First-principles data

| compound | symmetry | system | method | remark | result |
|---|---|---|---|---|---|
| Ga3In3As2Se6 | P2 | - | HSE06 | - | calculated band gap 1.28 eV |
| Zn2SiS4 | I-42m | - | r2SCAN | - | energy of formation -0.88 eV/atom |
| Pb2Cu5Hf8 | P4/mmm | - | r2SCAN | - | bulk modulus 94 GPa |
| CsSi3BP4 | C2/m | - | vdW-DF-cx | - | volume 22.6 Å³/atom |
| Sc6Co16Si7 | Fm-3m | - | r2SCAN | - | net moment 0.00 μB/atom |
| Ba5Sb2O2 | Cmmm | - | r2SCAN | - | net moment 0.00 μB/atom |
| Al3AsSe3 | Cmc21 | - | HSE06 | - | calculated least direct gap 2.61 eV; calculated band gap with spin-orbit coupling 2.55 eV |
| Pd3Y5 | P63/mcm | (11-22) facet | r2SCAN | - | surface energy 1.00 J/m2 |
| TaNb2AuC2S | R3m | - | r²SCAN, quasi-harmonic to first order | - | thermal expansion along c at 300 K by r2SCAN 5.9 10⁻⁶/K |
| Mg3BeGa8Te16 | P-4 | (100) surface | r2SCAN | may be polar | surface energy 0.43 J/m2 |
| vaterite LuBO3 | C2/c | - | HSE06 | - | calculated band gap 7.38 eV |
| Pt3MnSe7 | P-3 | - | r²SCAN+rVV10 | - | shear modulus 29 GPa; Young's modulus 73 GPa |
| Al4Ge3O12 | C2/m | - | HSE06 with spin-orbit coupling where it matters, over all directions | - | mean electron mass 0.38 m_e |
| Hf2TiO6 | P21/c | - | r2SCAN | - | energy of formation -3.62 eV/atom |
| TaZrN2 | P63/mmc | - | r2SCAN | - | net moment 0.00 μB/atom |
| VTi3C3N | Pm-3m | - | r2SCAN | - | density 5.28 g/cm³; energy above competing phases 25 meV/atom; cohesive energy 6.92 eV/atom; states at Fermi level 0.35 per eV per atom |
| MoTi2Si | F-43m | (110) facet | r2SCAN | - | work function 4.13 eV |
| hollandite TiO2 | - | - | r2SCAN | - | net moment 0.00 μB/atom |
| Os2RuZr3B3 | Pmma | (101) facet | r2SCAN | - | surface energy 3.06 J/m2 |
| Li4NaCs2SbTe2 | I4/mmm | (001) facet | HSE06, as a correction to r²SCAN+rVV10 | - | ionisation energy by HSE06 1.48 eV; electron affinity by HSE06 at the most stable face -0.49 eV |
| Cu3Be2B3Te8 | P2221 | - | r²SCAN+rVV10 | - | net moment 0.00 μB/atom |
| Sr4Bi2Te | I-42d | (100) surface | r2SCAN | perhaps lowered by a distortion | surface energy 0.50 J/m2 |
| SrLi2GeO4 | P3121 | - | HSE06 | - | calculated band gap 5.79 eV |
| K5As4 | I41/a | - | r²SCAN+rVV10 | - | density 2.74 g/cm³; energy above competing phases 101 meV/atom; cohesive energy 2.36 eV/atom |